Simulation summary

formula	space group	system	functional	remark	result
gas-phase reaction SiH2(NEt2)2 + HF → SiH2F(NEt2) + HNEt2	-	-	PBE0-D3(BJ)	not checked against measurements	reaction enthalpy at 298 K -82.6 kJ/mol; reaction entropy at 298 K and 1 bar 39 J/(mol K)
F-terminated m-HfO2(-111) (18.3 F nm⁻²)	-	surface Hf atom (bonded to 3 O and 4 F, and to O of the adsorbate; 2.1 Å below the adsorbate-free surface's top heavy atom) beside intact adsorbed MoO2Cl2, coverage = 0.76/nm2	r²SCAN+rVV10	the surface is metastable, as it has a lower form; a bond of the surface opens	shortest bond length Hf-O 1.97 Å; longest bond length Hf-O 2.31 Å; shortest bond length Hf-F 2.05 Å; longest bond length Hf-F 2.39 Å; bond length Hf-O (to the adsorbate) 2.18 Å
polar orthorhombic (Pca21) ZrO2 with Sc on 12.5% of the cation sites and Nb on 12.5% of the cation sites	-	mechanically free, single Zr24Sc4Nb4O64 SQS, monodomain, long axis as 1, polarization as 3, sign of P taken from the fluorite reference	HSE06	not checked against measurements	elastic constant C44 85 GPa; elastic constant C55 72 GPa; elastic constant C66 113 GPa
Si4O5N2/Si(001)	-	Si dangling bond (backed by three Si, a model of the Pb1 centre) with added Cl near the interface, located in Si, interface 2 at a distance of 1.1 Å	HISS	one site in one model; shallow levels aren't counted; a lower structure may be missing	stable charge across the gap of Si 0.00 e
SiC(ads) → C(ads) + Si(ads) on Ir(111)	-	-	r²SCAN+rVV10//rev-vdW-DF2	the same calculation in rev-vdW-DF2 missed its lab check	activation barrier from the adsorbed reactant 0.23 eV
unimolecular decomposition GeCl(OH)3⁻ → Cl + Ge(OH)3⁻ in vacuum	-	-	ωB97M-V//ωB97X-D3(BJ)	not checked against measurements	dissociation energy at 0 K 2.43 eV
amorphous oxide with a metal composition of In:Ga:Zn = 4:2:3	-	O atom (neighbours Zn at 1.94 Å (which has 4 O), Ga at 2.06 Å (5 O), Zn at 2.12 Å (5 O), In at 2.30 Å (5 O); 3.25 Å from the defect) at an O vacancy (charge 0; the missing O was bonded to 3 In and 1 Zn; nearest metals In at 1.8 Å, Zn at 1.8 Å, In at 2.5 Å, In at 3.1 Å and Zn at 3.6 Å)	r2SCAN	not checked against measurements; a learned potential made the glass; with the core hole its sign may differ	initial-state O 1s binding-energy shift (relative to its element's mean in the defect-free film) 0.05 eV; initial-state O 1s binding-energy shift (relative to the same atom without the defect) 0.64 eV
polar o-Hf0.5Zr0.5O2 with 18.8% of the cations replaced by Y and 4.69% of the O sites left vacant as compensation	-	mechanically free, single Hf13Zr13Y6O61 SQS, monodomain, long axis as 1, polarization as 3, sign of P taken from the fluorite reference	r²SCAN+rVV10	not checked against measurements; the polar phase is strongly distorted; a more distorted form of the stress-free polar phase is lower; functionals disagree widely	piezoelectric constant d33 -1.7 pm/V; piezoelectric constant d33,f of a clamped film (along c) -1.96 pm/V
o-ZrO2 (Pca2₁, polar)	-	(001)-oriented film under 0% epitaxial (biaxial) strain, coherent polarization switching through the tetragonal phase	RPA@r²SCAN on r²SCAN+rVV10 geometries	not checked against measurements	switching barrier 48.1 meV per formula unit
polar o-HfO2 with 6.25% of the cations replaced by Yb and 1.56% of the O sites left vacant as compensation	-	mechanically free, single Hf30Yb2O63 SQS, monodomain, long axis as 1, polarization as 3, sign of P taken from the fluorite reference	LDA	not checked against measurements	piezoelectric constant e33 -1.36 C/m²; piezoelectric constant e31 -1.02 C/m²; piezoelectric constant e32 -1.28 C/m²; piezoelectric constant e15 -0.11 C/m²; piezoelectric constant e24 0.68 C/m²
N dopant at the O site of amorphous In-Zn-O with cation ratio In:Zn = 2:1	-	at an O site with original bond lengths of 2.09, 2.22 and 2.25 Å (In–O) and 2.47 Å (Zn–O)	r2SCAN	a learned potential made the glass; not checked against measurements, and a related check on crystals missed; one site in one model; includes a lasting rearrangement of the glass	reaction energy of filling the O vacancy (negative if favourable) (from ½N2, charge 0 when empty and -1 when filled, Fermi level at the conduction band minimum) 0.97 eV; reaction energy of filling the O vacancy (negative if favourable) (from ½N2, charge +2 when empty and -1 when filled, Fermi level at the conduction band minimum) 2.80 eV
substitutional Te on the Se site in freestanding 1T-HfSe2 monolayer	-	-	HSE06	-	most stable charge with Fermi level in mid gap 0.00 e; only stable charge 0.00 e
orthorhombic Hf0.5Zr0.5O2 between TiN(111) electrodes with 5.6 more O per nm²	-	added C atom (bonded to 3 Ti at 2.09 to 2.17 Å and 2 Zr at 2.17 to 2.82 Å; 1.4 Å outside the electrode's outer plane that the polarization points away from) at C on O's site (1.4 Å outside the electrode's outer plane that the polarization points away from) in a stack	PBEsol ΔSCF on r²SCAN geometries	atoms' shifts narrowly missed their lab check; one small model of the interface; the oxide has a head-to-head domain wall; the oxide's binding energies are probably too high	core-level C 1s binding energy (from the Fermi level, calibrated to one measured line) 282.45 eV
amorphous InGaZnO4 of low density (5.53 g/cm³)	-	O atom (of a hydroxyl; neighbours Ga at 1.95 Å (which has 4 O), Ga at 2.17 Å (5 O), Zn at 2.20 Å (5 O); H at 0.976 Å; 0.98 Å from the defect) at interstitial H (charge +1; as a hydroxyl; nearest metals Ga at 2.4 Å, Ga at 2.6 Å, Zn at 2.6 Å, Zn at 2.9 Å and Ga at 3.0 Å)	r2SCAN	not checked against measurements; a learned potential made the glass; without the cell's charged background, about 0.2 eV higher per unit of positive charge; with the core hole its sign may differ	initial-state O 1s binding-energy shift (relative to its element's mean in the defect-free film) 1.37 eV; initial-state O 1s binding-energy shift (relative to the same atom without the defect) 1.73 eV
Al-terminated D023 Al3Zr(101) with a flat, clean surface	-	cut with its top layer 0.49 Å above the next (Al) layer, termination variant 2, primitive surface cell	r2SCAN	not checked against measurements	fraction of electrons reflected into another band 0.35
gas-phase dissociation SiHEt2 → SiHEt + C2H5	-	-	ωB97M-V//ωB97X-D3(BJ)	not checked against measurements	bond dissociation energy at 0 K 2.44 eV
polar orthorhombic (Pca21) HfO2 with Sc on 6.25% of the cation sites and compensating vacancies on 1.56% of the O sites	-	(111) film at -2% biaxial strain, one quasi-random Hf30Sc2O63 cell	r²SCAN+rVV10	-	mean Born effective charge of Sc 3.91 e; mean Born effective charge of Hf 5.18 e; mean Born effective charge of O -2.59 e
amorphous Al2O3 with 7.2 OH/nm²	-	inhibitor layer of 1,3-dimethylimidazol-2-ylidene (bound by IMe → IMe*), supercell area of 1.11 nm²	optB88-vdW//r²SCAN+rVV10	r2SCAN+rVV10 missed its lab check on layers' densities and losses; one more molecule would fit; one patch of a glass that a learned potential made; the slab has a lower form	reaction energy per added molecule (from 0 to 0.9 per nm²) -1.99 eV; reaction energy per added molecule (from 0.9 to 1.8 per nm²) -0.86 eV
fourth transition state in the aqueous cleavage of the Si-O bond of SiF3-OSi(OH)3 (a cluster model of SiO2) by water (helped by NH3)	-	3 further explicit waters, etchant at 1 mol/L, associative path; at this point: 3 H transfers	B3LYP-D4/C-PCM	-	Si-O distance (bond to the leaving group) 1.824 Å; magnitude of the imaginary frequency 579 cm-1
amorphous oxide with a metal composition of In:Ga:Zn = 1:1:2	-	O atom (bonded to 1 In and 2 Ga; 2.78 Å from the defect) at an O vacancy holding one H (charge -1; as H on metal; the missing O was bonded to 1 Ga and 2 Zn; nearest metals Ga at 1.8 Å, Zn at 2.0 Å, Zn at 2.6 Å, Zn at 3.2 Å and Zn at 3.7 Å)	r2SCAN	such values missed their lab check; a learned potential made the glass; it may ionize in a larger cell; metals trap two of the electrons, and in HSE06 such forms are almost never as stable as charge +1; includes a lasting rearrangement of the glass	quadrupole coupling C_Q of ¹⁷O 5.86 MHz; field-gradient asymmetry η 0.66
polar o-ZrO2 with 3.12% of the cations replaced by Ca and 1.56% of the O sites left vacant as compensation	-	uniform switching through the tetragonal structure, (111) film, ε_biax = +2%, one quasirandom Zr31CaO63 cell	r²SCAN+rVV10	this method missed its lab check; real films switch at far lower fields	intrinsic coercive field from the path's steepest slope (forward) 5.7 MV/cm; intrinsic coercive field from the path's steepest slope (backward) 3.4 MV/cm
dissociation step *CH3C(O)CHC(O)O → *CH3C(CH)O + *CO2 on the (111) facet of Cu	-	-	r²SCAN+rVV10//rev-vdW-DF2	the same calculation in rev-vdW-DF2 missed its lab check	activation barrier from the adsorbed reactant 0.86 eV
gas-phase reaction Ta(N(CH3)2)5 → TaH(N(CH3)2)4 + CH3NCH2	-	-	transition-state theory on r²SCAN-D4//PBE0-D3(BJ) with Lindemann falloff	the same calculation in ωB97M-V missed its lab check on main-group rates; the saddle lies below the separated products	log10 of the rate constant in s⁻¹ (300 °C, in 100 Pa of N2) -1.2
originally adsorbate-free (111) facet of bixbyite In2O3 after an uptake of 3.4 HF per nm²	-	removal of one surface atom as InF3(g), cell area 1.78 nm²	r²SCAN+rVV10	not checked against measurements; a rebuilt layer, which a real surface needn't reach; an upper bound	removal energy (at the easiest site found, with any ligands taken from the surface) 5.82 eV
Al	Fm-3m	vacancy of Al	r2SCAN	the same calculation in PBEsol missed its lab check	relaxation volume -4.0 Å³; slope of the formation energy with tensile biaxial strain in the (111) plane 27 meV/%; slope of the formation energy with tensile strain under uniaxial stress along [100] 8 meV/%
single Mo adatom at a triangular-microfacet step edge (B step) on the (111) face of Pt	-	-	transition-state theory on RPBE with PBEsol's prefactor	the same calculation in r2SCAN+rVV10 missed its lab check on barriers; the adatom is metastable, as it's lower once it enters or rearranges the surface	rate per path of hopping along the step's foot (25 °C) 9800 s⁻¹; rate per path of hopping along the step's foot (100 °C) 480000 s⁻¹; rate per path of hopping along the step's foot (250 °C) 4.1e+07 s⁻¹; rate per path of hopping along the step's foot (400 °C) 4.9e+08 s⁻¹
P21/c-phase ZrO2 with 12.5% of cation sites Y, 6.25% of cation sites Ti and 3.12% of O sites vacant to compensate charge	-	fully relaxed Zr26Y4Ti2O62 supercell, one special quasi-random structure	HSE06	not checked against measurements	calculated band gap (counting any defect levels) 4.68 eV
amorphous oxide with a metal composition of In:Ga:Zn = 5:1:3	-	In atom (bonded to 5 O; 3.54 Å from the defect) at interstitial H (charge -1; as a hydroxyl; nearest metals Zn at 2.4 Å, Zn at 2.5 Å, In at 2.5 Å, In at 2.9 Å and In at 3.3 Å)	r2SCAN	such values missed their lab check, which had only other elements; a learned potential made the glass; it may ionize in a larger cell; metals trap two of the electrons, and in HSE06 such forms are almost never as stable as charge +1; includes a lasting rearrangement of the glass	quadrupole coupling C_Q of ¹¹⁵In 218 MHz; field-gradient asymmetry η 0.65
pristine Ru(0001) compared to a-Ta2O5 with a surface OH density of 4.7 per nm²	-	initial uptake of bis(ethylcyclopentadienyl)ruthenium after the inhibitor trimethoxy(propyl)silane (100 Pa; a full layer wherever it stays), precursor partial pressure 10 Pa	transition-state theory on optB88-vdW//r²SCAN+rVV10 (no better than guessing on published processes)	r2SCAN+rVV10 missed its lab check on sticking probabilities; first steps on ideal surfaces, not a film's selectivity; one patch of a glass that a learned potential made; the slab has a lower form; this approach missed its lab check on selectivity; uptake on Ru(0001) is rough; uptake on Ta2O5 is rough	log10 of the uptake rate on Ru(0001) over that on Ta2O5 (150 °C) -2.1; log10 of the uptake rate on Ru(0001) over that on Ta2O5 (250 °C) -2.8
single Sn atom adsorbed on unsupported monolayer h-BN with an O-substituted B vacancy (3 rim sites occupied by O)	-	-	r²SCAN+rVV10	this method missed its lab check	binding energy (at its deepest site, against the free atom, positive if bound) 0.61 eV; energy relative to the free atom (at the transition state for passing through) 4.22 eV; energy relative to bulk Sn (at its deepest site) 2.78 eV; energy relative to bulk Sn (at the transition state for passing through) 7.61 eV; energy relative to an adatom on the pristine sheet (at its deepest site) -0.06 eV; energy relative to an adatom on the pristine sheet (at the transition state for passing through) 4.77 eV
Kr + Pb system (two neutral atoms in free space)	-	head-on approach along the lowest potential curve found, at the stated c.m. energy	scalar-relativistic ωB97M-V	not checked against measurements; lacks spin-orbit coupling, which matters here	distance of closest approach (at 1 eV) 2.490 Å; distance of closest approach (at 3 eV) 2.217 Å; distance of closest approach (at 10 eV) 1.886 Å; distance of closest approach (at 30 eV) 1.576 Å; distance of closest approach (at 100 eV) 1.245 Å
substrate-free Hf0.5Zr0.5O2 film with a thickness of 6 cation layers, cut parallel to the (100) plane of the polar Pca21 crystal	-	polar axis c, Hf and Zr in alternate planes, 1×2 cell, bare, doped with 1 Ti for Hf per 51 Å² cell, dopants in the outermost cation layer at the face with the lower vacuum level before doping	r²SCAN+rVV10	not checked against measurements	solution energy (taking up rutile TiO2 and giving off monoclinic HfO2) -0.641 eV per Ti; change on doping in the vacuum-level step (face with the higher vacuum level before doping minus face with the lower vacuum level before doping) -0.84 eV